TM predicts that UFeAs$_2$ (space group P4/nmm) has a near-Fermi-level density of states (DOS, window half-width ≈ 0.2 eV) of 0.928 states/eV per atom, a spin polarisation of the electronic states near the Fermi level of 35.47 % and a maximum atom-resolved spin moment of 1.197 Bohr magnetons.

HSE06 hybrid DFT predicts that Zr2MoGe6 (space group C222) has a near-Fermi-level density of states (DOS, window half-width ≈ 0.2 eV) of 0.222 states/eV per atom.